First-principles data

Q: What does r2SCAN give for Sc2CrFe5B2 (P4212)?
A: The states at the Fermi level per eV per atom of its element (Sc 3d) is 0.26, the states at the Fermi level per eV per atom of its element (Cr 3d) is 0.49, the states at the Fermi level per eV per atom of its element (Fe 3d) is 0.44 and the states at the Fermi level per eV per atom of its element (B 2p) is 0.14.

Task: estimate the r2SCAN result for Sc$_2$FePd intermetallic (P4/mmm, no. 123).
Answer: states at the Fermi level per eV per atom of its element (Sc 3d) 0.57, states at the Fermi level per eV per atom of its element (Fe 3d) 1.71 and states at the Fermi level per eV per atom of its element (Pd 4d) 0.12